PBEsol run on intermetallic La₂Ag₃Ga₅ (P-4m2, no. 115) finished: magnetization M = 0.00 μB per atom
r²SCAN run on TlAl₇Te₁₆O₄₄ (P1, no. 1) finished: magnetization M = 0.00 μB per atom
r²SCANh run on Sc18Mo2PoO36 (P-3) finished: magnetization M = 0.00 μB per atom
r²SCAN+rVV10 run on NiAs-type RhBi (P63/mmc) finished: magnetization M = 0.00 μB per atom
r²SCAN+rVV10 run on potassium magnesium oxide K₆MgO₄ (P6₃mc, no. 186) finished: magnetization M = 0.00 μB per atom
r²SCAN run on strontium nickel molybdate (Sr₂NiMoO₆) (I4/m, no. 87) finished: magnetization M = 0.00 μB per atom
optB88-vdW run on manganese titanium selenide MnTiSe₄ (P2/m, no. 10) finished: magnetization M = 0.00 μB per atom
HSE06 run on baddeleyite-type niobium oxynitride finished: magnetization M = 0.00 μB per atom
PBEsol run on yttrium zinc nitride Y₃ZnN (Pm-3m, no. 221) finished: magnetization M = 0.00 μB per atom
r²SCAN+rVV10 run on HfSe₂Br₂ (C2/m, no. 12) finished: magnetization M = 0.00 μB per atom
r²SCANh run on Mg₈Cd₄Zn₄SeS₁₅ (Cm, no. 8) finished: magnetization M = 0.00 μB per atom
r²SCAN run on Y6Co2Ga (Immm) (remark: the magnetic order is undecided) finished: magnetization M = 0.00 μB per atom